| Formula | Symmetry | Functional | Remark | Electronic density of states near the Fermi level (within about 0.2 eV) [states/eV per atom] |
|---|---|---|---|---|
| W$_3$Hf$_2$N$_5$ | I4/mmm, no. 139 | GGA-PBEsol | doubtful | 0.387 |